According to PBEsol, the Co_Ru defect at the Σ9 (221)[1-10] symmetric tilt GB in CsCl-type RuAl (1.25 solute atoms per nm²) has a magnetic moment of the Co solute of 1.10 μ_B.
According to PBEsol, Co substituting for Ni at the Σ3 (111)[1-10] symmetric tilt grain boundary in CsCl-type NiAl (1.76 solute atoms per nm²) (remark: the functionals differ on the solute's moment) has a magnetic moment of the Co solute of 0.00 μ_B.